Calculated properties

compound & system & functional & remark & result \\
\hline
(1̄11)-oriented monoclinic HfO₂ after surface hydroxylation (2.3 × 10¹⁴ terminal and 2.3 × 10¹⁴ bridging OH groups/cm²) & O atom (in H2HfO2; bonded to H and Hf) of the adsorbed product of the step O-H* + O-Hf(OH)3* → (O)2Hf(OH)2* + H2O (earlier: HfCl4 binds at O-H and loses Cl as HCl, then H2O replaces the grafted group's Cl with OH, releasing HCl (three times)), adsorbed at an areal density of 0.76/nm² & HSE06 ΔSCF on r²SCAN+rVV10 geometries & its lab check passed, but had no case like this; the product may have lower forms & core-level O 1s binding energy (from the vacuum level of the adsorbate-free surface, calibrated to one measured line) 537.16 eV; core-level O 1s binding-energy shift (relative to the substrate's own line) 1.96 eV \\
H/Si(001)-(2×1) & band of the bend of GeH bonded to Ge and two Si (4 modes per cell) at the reacting site before the step BH3(g) + H* → BH2* + H2(g) (at a surface Ge atom next to Ge), 2.4 nm² per periodic cell & r²SCAN+rVV10 & - & harmonic wavenumber (intensity-weighted mean) 570 cm-1; harmonic wavenumber with D in place of H 407 cm-1 \\
Si0.5Ge0.5(100)-(2×1), with one H on each dimer atom & etch step (*Si)2Si(OH)2 + H2O(g) → (*Si)Si(OH)3 + *SiH (H2O breaking the Si-Si back bond; once the site has reacted with 1 H2O), at the Si that starts bonded to O at 1.64, O at 1.65, Si at 2.36 and Si at 2.36 Å, whose 2.36 Å bond breaks, 1.22 nm² cell & rev-vdW-DF2//r²SCAN+rVV10 & r2SCAN+rVV10 missed its lab check on barriers; one random arrangement of the alloy & activation barrier (from the adsorbed state) 1.28 eV; transition-state energy (relative to the separated reactants) 0.79 eV; reverse barrier 1.59 eV \\
Mn at the symmetric [12̄10] tilt grain boundary with (101̄3) boundary plane in hcp Ru & segregation site: most compressed Ru, boundary area per solute atom = 0.67 nm² & DFT-r2SCAN & this method missed its lab check & segregation energy from a substitutional site in bulk Ru (negative if bound) -0.24 eV \\
gas-phase dissociative ionization e⁻ + SiHMe(OEt)2 → SiH(OEt)2 + CH3⁺ + 2 e⁻ & - & B2GP-PLYP-D3(BJ)//ωB97X-D3(BJ) & not checked against measurements & thermochemical threshold energy at 0 K 13.73 eV \\
low-density amorphous InGaZnO₄ (4.75 g/cm³) & Zn atom (bonded to 4 O at 1.92 to 2.02 Å), non-defective cell, melt-quench realization 3 & HSE06 on r²SCAN geometries & such values missed their lab check; a learned potential made the glass & quadrupole coupling C_Q of ⁶⁷Zn -21.4 MHz \\
breaking of the germanium-germanium bond in GeH(GeH₃)(OH)-GeH₃ (a molecular model of germanium) by the OH⁻ ion in water & 3 additional explicit H₂O, etchant at 1 mol L⁻¹, associative reaction path & PBE0-D3(BJ)/SMD//B3LYP-D4 & this method missed its lab check & Gibbs energy of the product complex relative to the separated reactants (25 °C) 25.5 kJ/mol \\
Ge-doped zinc-blende GaN (12.5% of cation sites) with 4.17% compensating cation vacancies & fully relaxed, single Ga₄₀Ge₆N₄₈ SQS & DFT-r2SCAN & not checked against measurements & lattice constant a 4.490 Å \\